formula; system; functional; remark; result
hydroxylated α-Al2O3(0001), with 15.3 bridging OH per nm²; band of the antisymmetric C-H stretch of CH3 bonded to O (one mode per cell) at the reacting site after the step O-H* + Hf(MeCp)2Me(OMe) → O-Hf(MeCp)2(OMe)* + CH4, 1.4 nm² cell; rev-vdW-DF2; the product may have lower forms; average length of the bonds undergoing the stretching vibration 1.105 angstrom
germanium (001) (clean, 2x1 reconstruction); band of the Ge-Si stretch of SiH2 bonded to Ge and Si (one mode per cell) at the reacting site after the step Si2H6(g) → Si2H5* + H* (at neighbouring atoms of two dimers in one row (bare Ge and bare Ge)), supercell cross-section 2.6 nm²; rev-vdW-DF2; the product may have lower forms; average length of the bonds undergoing the stretching vibration 2.395 angstrom
Si(001)-(2×1):H surface (termination intact outside the sites involved); band of the Si-H stretch of SiH bonded to Ge and two Si (one mode per cell) at the reacting site after the step GeH4(g) → GeH3* + H* (at the two atoms of one dimer (bare Si and bare Ge)), supercell cross-section 2.4 nm²; PBEsol; the product may have lower forms; average length of the bonds undergoing the stretching vibration 1.507 angstrom
β-Si3N4(0001) with 6.0 NH2 and 6.0 NH per nm²; "band of the symmetric N-C stretch of CH3 bonded to N (mixed with the rock of CH3 bonded to N; 2 modes per cell) at the reacting site after the step N-H* + HfCp(NMe2)3 → N-Hf(C5H5)(NMe2)2* + HNMe2, 1.5 nm² cell"; rev-vdW-DF2; the product may have lower forms; average length of the bonds undergoing the stretching vibration 1.457 angstrom
α-cristobalite SiO2(101) with 4.9 single silanols per nm²; "band of the Hf-O stretch of OH bonded to Hf (the higher in wavenumber of 2 such; one mode per cell) at the reacting site after the step Hf-O-H* + SiCl4 → Hf-O-SiCl3* + HCl (earlier: HfCl4 binds at O-H and loses Cl as HCl, then H2O replaces the grafted group's Cl with OH, releasing HCl (three times)), 1.6 nm² cell"; rev-vdW-DF2; the product may have lower forms; average length of the bonds undergoing the stretching vibration 1.983 angstrom
hydroxylated m-HfO2(-111) (2.3 terminal OH and 2.3 μ-OH per nm²); band of the O-H stretch of OH bonded to Hf (one mode per cell) at the reacting site before the step O-H* + WF6 → O-WF5* + HF, supercell cross-section 1.3 nm²; r²SCAN+rVV10; -; "average length of the bonds undergoing the stretching vibration 0.961 angstrom; longitudinal Cartesian force constant between the bonded atoms 49.7 eV/Å²"
Ru(0001) (clean); "band of the C-H stretch of CH bonded to two C and Ru (the higher in wavenumber of 2 such; 3 modes per cell) at the reacting site after the step aniline → NHPh* + H* (aniline dissociates at a bond to H), supercell cross-section 1.0 nm²"; rev-vdW-DF2; the product may have lower forms; average length of the bonds undergoing the stretching vibration 1.095 angstrom
hydrogen-covered (100) face of Si0.5Ge0.5 (2×1 phase, one H bound to each dimer atom); band of the Ge-H stretch of GeH bonded to Ge and two Si (one mode per cell) at the reacting site before the step Si-H* + HfCl4 → Si-HfCl3* + HCl, supercell cross-section 1.2 nm²; r²SCAN+rVV10; one random arrangement of the alloy; "average length of the bonds undergoing the stretching vibration 1.540 angstrom; longitudinal Cartesian force constant between the bonded atoms 15.1 eV/Å²"